Calculated properties

At the PBEsol level, a (1 0 0) slab of CGe₂Si₂Sn (space group Imm2) (5.8 Å film) shows a work function of 4.79 eV.
According to PBE, a (0001) slab of ordered Sn₀.₅Ge₀.₅ (space group P-6m2) (21.1 Å film, hydrogen-capped) has a work function of 4.31 eV.
According to WC, a (1 1 1) slab of alpha-chromium metal (5.7 Å film) (remark: doubtful) has a work function of 4.05 eV. In the lab, Cr (Im-3m) shows a work function of 4.5 eV (approximate).
According to PBE, a (0 0 1) slab of η-AuSn₄ (space group Ccce) (10.0 Å film) has a work function of 4.29 eV.
According to HSE06, a two-dimensional crystal of tantalum(IV) sulfide (remark: doubtful: this k-mesh is coarse for a metal) has a work function of 4.92 eV.
According to r2SCAN, a (1 0 0) slab of BaGeIn₂Si (space group I4mm) (4.6 Å film) has a work function of 3.67 eV.
At the MS2 level, the (001) surface of GeSb (space group Fm-3m) (11.4 Å film) shows a work function of 4.68 eV.
According to PBE, the (001) surface of CuP2 (space group P21/c) (10.5 Å film) has a work function of 5.25 eV.
At the PBE level, the (110) surface of NbC (space group F-43m) (6.8 Å film) shows a work function of 3.93 eV. When NbC (Fm-3m) is measured, the work function is 3.8 eV.
At the PBEsol level, a (0 1 0) slab of AuCa₃ (space group Pnma) (9.7 Å film) shows a work function of 2.69 eV.
According to LDA, a (0 0 1) slab of Co₄Cu (space group Immm) (6.1 Å film) has a work function of 4.86 eV.
At the r2SCAN level, a (0 0 1) slab of orthorhombic nickel germanide (space group Pnma) (5.7 Å film) shows a work function of 4.50 eV.